First-principles data

- Co1 Ta1 Y1 (space group P4/nmm, tetragonal): DFT-r2SCAN ε2^inter(0.5 eV) 24, ε2^inter(0.75 eV) 15, ε2^inter(1 eV) 12, ε2^inter(1.25 eV) 18, ε2^inter(1.5 eV) 24, ε2^inter(2 eV) 20
- Al1 Ge3 Ni4 (space group Cm, monoclinic): DFT-r2SCAN ε2^inter(0.5 eV) 61, ε2^inter(0.75 eV) 28, ε2^inter(1 eV) 21, ε2^inter(1.25 eV) 21, ε2^inter(1.5 eV) 19, ε2^inter(2 eV) 17
- BaRhAl11 (space group C2/m): DFT-r2SCAN ε2^inter(0.5 eV) 116, ε2^inter(0.75 eV) 82, ε2^inter(1 eV) 68, ε2^inter(1.25 eV) 52, ε2^inter(1.5 eV) 42, ε2^inter(2 eV) 29
- Ca3Pd2In3 (space group P-62m): DFT-r2SCAN ε2^inter(3 eV) 6.8, ε2^inter(5 eV) 3.8
- Chevrel phase HoMo6Se8: DFT-r2SCAN ε2^inter(3 eV) 13, ε2^inter(5 eV) 13
- HfZr3Sb2 (space group P-4m2): DFT-r2SCAN ε2^inter(3 eV) 12, ε2^inter(5 eV) 9.4
- Ag1 Al7 Ba2 (space group P-4m2, tetragonal): DFT-r2SCAN ε2^inter(3 eV) 17, ε2^inter(5 eV) 4.4
- Cu1 Hf1 Pd1 Pt1 (space group I-4m2, tetragonal): DFT-r2SCAN ε2^inter(0.5 eV) 1.7, ε2^inter(0.75 eV) 3.8, ε2^inter(1 eV) 7.6, ε2^inter(1.25 eV) 13, ε2^inter(1.5 eV) 26, ε2^inter(2 eV) 23
- Ge2 Pd1 (space group Pnnm, orthorhombic): DFT-r2SCAN ε2^inter(0.5 eV) 32, ε2^inter(0.75 eV) 23, ε2^inter(1 eV) 24, ε2^inter(1.25 eV) 28, ε2^inter(1.5 eV) 23, ε2^inter(2 eV) 20
- Al8 Ge1 Ir2 (space group C2/m, monoclinic): DFT-r2SCAN ε2^inter(3 eV) 28, ε2^inter(5 eV) 11
- Sb5 Sm3 Ti1 (space group P63/mcm, hexagonal): r2SCAN+rVV10 ε2^inter(3 eV) 16, ε2^inter(5 eV) 11
- Al1 Ga1 Ti1 (space group I41/amd, tetragonal): DFT-r2SCAN ε2^inter(3 eV) 12, ε2^inter(5 eV) 19
- Ba3 Ga2 Si4 (space group C2/m, monoclinic): DFT-r2SCAN ε2^inter(0.5 eV) 28, ε2^inter(0.75 eV) 27, ε2^inter(1 eV) 21, ε2^inter(1.25 eV) 14, ε2^inter(1.5 eV) 8.3, ε2^inter(2 eV) 7.1
- Au1 Ni1 Pt2 (space group P4mm, tetragonal): DFT-r2SCAN ε2^inter(0.5 eV) 105, ε2^inter(0.75 eV) 74, ε2^inter(1 eV) 52, ε2^inter(1.25 eV) 38, ε2^inter(1.5 eV) 27, ε2^inter(2 eV) 18
- In12 Ni1 Sc4 (space group Im-3m, cubic): DFT-r2SCAN ε2^inter(0.5 eV) 115, ε2^inter(0.75 eV) 75, ε2^inter(1 eV) 52, ε2^inter(1.25 eV) 37, ε2^inter(1.5 eV) 33, ε2^inter(2 eV) 27
- Cr1 W5 (space group Cmmm, orthorhombic): DFT-r2SCAN ε2^inter(3 eV) 21, ε2^inter(5 eV) 22
- Mo2Rh3Pt3 (space group Pm): DFT-r2SCAN ε2^inter(0.5 eV) 112, ε2^inter(0.75 eV) 61, ε2^inter(1 eV) 55, ε2^inter(1.25 eV) 47, ε2^inter(1.5 eV) 44, ε2^inter(2 eV) 45
- Ni1 Zn6 (space group Cmcm, orthorhombic): DFT-r2SCAN ε2^inter(3 eV) 21, ε2^inter(5 eV) 4.3
- Mg1 Rh2 W1 (space group P4/mmm, tetragonal): DFT-r2SCAN ε2^inter(0.5 eV) 21, ε2^inter(0.75 eV) 22, ε2^inter(1 eV) 30, ε2^inter(1.25 eV) 34, ε2^inter(1.5 eV) 32, ε2^inter(2 eV) 23
- AlZr4N3 (space group P63/mmc): DFT-r2SCAN ε2^inter(3 eV) 8.1, ε2^inter(5 eV) 6.0
- Sc4SnCBi (space group Cmcm): DFT-r2SCAN ε2^inter(0.5 eV) 18, ε2^inter(0.75 eV) 18, ε2^inter(1 eV) 20, ε2^inter(1.25 eV) 16, ε2^inter(1.5 eV) 13, ε2^inter(2 eV) 17
- Ca2AgAu (space group P21/m): DFT-r2SCAN ε2^inter(3 eV) 5.2, ε2^inter(5 eV) 4.2
- Ir6 Nb1 Ti5 (space group Immm, orthorhombic): DFT-r2SCAN ε2^inter(3 eV) 25, ε2^inter(5 eV) 15
- LaCu11Ga (space group C2/m): DFT-r2SCAN ε2^inter(3 eV) 12, ε2^inter(5 eV) 5.9
- Ca3Cu4Zn2 (space group C2/m): DFT-r2SCAN ε2^inter(3 eV) 3.9, ε2^inter(5 eV) 4.5
- Cu3 Ge4 In1 La2 (space group P-4m2, tetragonal): DFT-r2SCAN ε2^inter(3 eV) 17, ε2^inter(5 eV) 9.5
- ordered LaMg0.5Zn1.5 (space group P-3m1, trigonal): DFT-r2SCAN ε2^inter(0.5 eV) 97, ε2^inter(0.75 eV) 57, ε2^inter(1 eV) 41, ε2^inter(1.25 eV) 37, ε2^inter(1.5 eV) 31, ε2^inter(2 eV) 21
- Au1 In1 (space group P63/mmc, hexagonal): DFT-r2SCAN ε2^inter(3 eV) 6.3, ε2^inter(5 eV) 3.3
- Pd1 Rh5 (space group Cmmm, orthorhombic): DFT-r2SCAN ε2^inter(0.5 eV) 222, ε2^inter(0.75 eV) 96, ε2^inter(1 eV) 67, ε2^inter(1.25 eV) 55, ε2^inter(1.5 eV) 45, ε2^inter(2 eV) 27
- Ir1 Nb6 Sn1 (space group Pm-3, cubic): DFT-r2SCAN ε2^inter(3 eV) 17, ε2^inter(5 eV) 10
- Ba2 Ge3 Pd1 Pt4 (space group P-4m2, tetragonal): DFT-r2SCAN ε2^inter(0.5 eV) 74, ε2^inter(0.75 eV) 35, ε2^inter(1 eV) 28, ε2^inter(1.25 eV) 23, ε2^inter(1.5 eV) 18, ε2^inter(2 eV) 13
- Ni2 Sn2 Zn3 (space group P63/mmc, hexagonal): DFT-r2SCAN ε2^inter(3 eV) 14, ε2^inter(5 eV) 8.1